Within r2SCAN, Sr2Pd3In (P6_3/mmc) is found to have an average volume of strontium atoms by Bader partitioning of 18.6 Å^3, an average volume of palladium atoms by Bader partitioning of 24.0 Å^3 and an average volume of indium atoms by Bader partitioning of 22.2 Å^3.